Computed values

LaMg2GeSi (I4mm); r2SCAN meta-GGA; volume 22.0 Å³/atom
C₂₀H₁₂CuN₂O₄ (C2/c, #15); r²SCAN+rVV10; zz component of the N electric-field-gradient tensor in its principal axis system -5.47 ×10²¹ V/m²; EFG asymmetry (N) 0.01; N quadrupolar coupling constant CQ (absolute value) 2.70 MHz; max. NQR freq. (N) 2.03 MHz; zz component of the Cu electric-field-gradient tensor in its principal axis system -4.36 ×10²¹ V/m²; EFG asymmetry (Cu) 0.01